Mg3RhGa2 (space group Immm), (010) surface, 8.8 Å film
functional: WC
density of states within about 0.2 eV of the Fermi level: 0.445 states/eV per atom

Y4ScSe7 (space group Cm)
functional: MS-PBEl
density of states within about 0.4 eV of the Fermi level: 0.205 states/eV per atom

InAlO2 (space group R-3m), titanium-for-aluminum substitution, 1 out of 7
functional: SG4
remark: doubtful
substitution energy: 0.08 eV

RbSnCl2I (space group P-1), (110) surface, 4.6 Å film
functional: r2SCAN
surface energy: 0.08 J/m2

Ta7NbN4 (space group P3m1), oxygen-for-nitrogen substitution (site 4 of 4), 1 out of 16
functional: r2SCAN
lattice constant a: 3.077 Å
lattice constant c: 19.61 Å
mean distance from the doped site to its 6 nearest neighbours: 2.236 Å
change in volume per atom: -0.001 %

Y4CSn2(100) (space group I4/mmm), 7.1-Å-thick slab
functional: r2SCAN
surface energy: 1.23 J/m2

Ba2Au (space group I4/mcm)
functional: r2SCAN+rVV10
volume: 39.8 Å³/atom

LiGaSi2O6 clinopyroxene(001) (space group C2/c), 9.9-Å-thick slab
functional: HSE06
mean distance to the nearest neighbour: 1.661 Å
distance between the film's outermost nuclei: 9.348 Å
shortest distance between two atoms: 1.556 Å

MgIn2Bi (space group P4/mmm), thallium-for-indium substitution, 1 out of 16
functional: r2SCAN
lattice constant c: 5.501 Å
mean distance from the doped site to its 12 nearest neighbours: 3.477 Å
change in volume per atom: 0.565 %

LiAgAl2Se4 (space group I-4)
functional: PBEsol
elastic constant C44: 24.80 GPa
Poisson's ratio (Hill average): 0.337
longitudinal speed of sound in a polycrystal: 4.118 km/s
transverse speed of sound in a polycrystal: 2.040 km/s
elastic Debye temperature: 238.1 K

Pt2B (space group P63/mmc)
functional: AM05
density of states within about 0.4 eV of the Fermi level: 0.497 states/eV per atom

Sc2V2GeSi (space group P4mm), arsenic-for-germanium substitution, 1 out of 4
functional: PBEsol
density of states within about 0.4 eV of the Fermi level: 0.832 states/eV per atom
spin polarisation near the Fermi level: -0.63 %
net spin moment of the cell: 2.112 μB
largest spin moment on one atom: 0.121 μB

RhPdNiAl(110) (space group F-43m), 4.2-Å-thick slab
functional: PBEsol
work function: 4.92 eV

Pb7S2Se2Te3 (space group P-1), tin-for-lead substitution (next to 2 S and 4 Se), 1 out of 14
functional: TASK
calculated widest gap near the Fermi level: 1.514 eV
calculated gap between filled and empty levels: 1.514 eV

Sb2Se2Te (space group R3m)
functional: MS-B86bl
calculated widest gap near the Fermi level: 0.486 eV
calculated gap between filled and empty levels: 0.486 eV

Al7P4As3 (space group Cm), neutral Al vacancy (site 4 of 7), 42-atom cell
functional: vdW-DF2
net spin moment of the cell: 2.988 μB
largest spin moment on one atom: 0.269 μB